First-principles data

Li$_{2}$ZnO$_{2}$ (space group P$\bar{3}$m1) / r2SCAN / net moment 0.00 μB per atom
Sr$_{2}$(CO$_{3}$)(SeO$_{3}$) (space group P2$_{1}$/m) / PBEsol / net moment 0.00 μB per atom
Tl2CdSe2 (space group P-3m1) / r2SCAN+rVV10 / net moment 0.00 μB per atom
SrSb3 (space group Fm-3m) / PBEsol / net moment 0.00 μB per atom
NaInBr$_{2}$ (space group R$\bar{3}$m) / r2SCAN+rVV10 / net moment 0.00 μB per atom
Mg$_{2}$Sb (space group F$\bar{4}$3m) / r2SCAN / net moment 0.00 μB per atom
scheelite SrWO4 (space group I41/a) / r2SCAN / net moment 0.00 μB per atom
K$_{3}$AuHgC$_{16}$ (space group P$\bar{6}$m2) / r2SCAN / net moment 0.00 μB per atom
Ag$_{2}$GaSe$_{2}$Br (space group I$\bar{4}$m2) / HSE06 / net moment 0.00 μB per atom
SrZnSn2O6 (space group P-31m) / HSE06 / net moment 0.00 μB per atom
LiBiSe$_{2}$ (space group I4$_{1}$/amd) / r2SCAN+rVV10 / net moment 0.00 μB per atom
NaW$_{2}$O$_{6}$ (space group I4/mmm) / r2SCAN / net moment 0.00 μB per atom
LaBi$_{2}$Te$_{2}$I$_{5}$ (space group P2$_{1}$/m) / HSE06+D3 / net moment 0.00 μB per atom
K$_{2}$Hg$_{3}$Sb (space group P$\bar{6}$m2) / r2SCAN / net moment 0.00 μB per atom
matlockite-type strontium fluorobromide (space group P4/nmm) / r2SCAN+rVV10 / net moment 0.00 μB per atom
KNaSn$_{2}$O$_{3}$ (space group R32) / r2SCAN / net moment 0.00 μB per atom
SrMg$_{2}$Bi$_{2}$ (space group P$\bar{3}$m1) / r2SCAN+rVV10 / net moment 0.00 μB per atom
LuReB$_{4}$ (space group Cmmm) / PBEsol / net moment 0.00 μB per atom
K$_{2}$Bi$_{7}$ (space group P$\bar{3}$m1) / r2SCAN / net moment 0.00 μB per atom
Ra$_{3}$SnSe$_{3}$S (space group R3m) / r2SCAN+rVV10 / net moment 0.00 μB per atom
MgCu$_{2}$ZnGe$_{2}$ (space group P4/nmm) / r2SCAN / net moment 0.00 μB per atom
magnesium dichloride (space group R$\bar{3}$m) / PBE / net moment 0.00 μB per atom
TiTc$_{2}$ (space group I4/mmm) / r2SCAN / net moment 0.00 μB per atom
SrCa$_{2}$N$_{2}$ (space group P$\bar{3}$m1) / r2SCAN / net moment 0.00 μB per atom
Ba$_{2}$AuCdPb$_{6}$ (space group Amm2) / r2SCAN / net moment 0.00 μB per atom
CaMgCd (space group Imma) / PBEsol / net moment 0.00 μB per atom
Y$_{2}$NiAs$_{2}$ (space group P6$_{3}$/mmc) / r2SCAN+rVV10 / net moment 0.00 μB per atom
HoThSbO2 (space group P4/mmm) / r2SCAN (remark: 4f moments left out) / net moment 0.00 μB per atom
Cu$_{2}$HgSiS$_{4}$ (space group I$\bar{4}$) / r2SCAN / net moment 0.00 μB per atom
BaIn$_{2}$O$_{4}$ (space group Fd$\bar{3}$m) / r2SCAN+rVV10 / net moment 0.00 μB per atom
Li$_{2}$ZnGa (space group F$\bar{4}$3m) / r2SCAN / net moment 0.00 μB per atom
MoRu2B2 (space group Cmmm) / r2SCAN / net moment 0.00 μB per atom